Calculated properties

cubic ordered ZnSe0.25S0.75 (space group P-43m, No. 215), selenium-site phosphorus, ordered phase of the alloy by HSE06 (remark: not checked against measurements) → zero phonon line (electron capture at charge 0) 2.34 eV, relaxation energy (electron capture at charge 0) 0.45 eV, mean phonon energy (electron capture at charge 0) 28 meV, lower bound on the Huang Rhys factor (electron capture at charge 0) 15.7, classical barrier to nonradiative capture (electron capture at charge 0) 2.02 eV, emission peak if radiative (electron capture at charge 0) 1.90 eV
tetragonal ordered Ga0.5Al0.5Sb (space group P-4m2, No. 115), gallium-site rhodium, ordered phase of the alloy by r2SCAN+rVV10 with HSE06 band edges (remark: a lower state may be missing) → zero phonon line (hole capture at charge -1) 0.71 eV, relaxation energy (hole capture at charge -1) 0.11 eV, mean phonon energy (hole capture at charge -1) 19 meV, lower bound on the Huang Rhys factor (hole capture at charge -1) 6.0, classical barrier to nonradiative capture (hole capture at charge -1) 0.80 eV, emission width at 300 K (hole capture at charge -1) 0.18 eV
alpha-molybdenum ditelluride, interstitial iron by r2SCAN+rVV10 with HSE06 band edges (remark: a lower state may be missing) → zero phonon line (hole capture at charge 0) 0.63 eV, relaxation energy (hole capture at charge 0) 0.04 eV, emission width at 300 K (hole capture at charge 0) 0.10 eV
HfZrO4 (space group Cmmm), interstitial Co by HSE06 (remark: a lower state may be missing; this method missed its lab check on levels) → zero phonon line (hole capture at charge +1) 3.23 eV, relaxation energy (hole capture at charge +1) 1.08 eV, mean phonon energy (hole capture at charge +1) 61 meV, lower bound on the Huang Rhys factor (hole capture at charge +1) 17.6, classical barrier to nonradiative capture (hole capture at charge +1) 1.06 eV, emission peak if radiative (hole capture at charge +1) 2.14 eV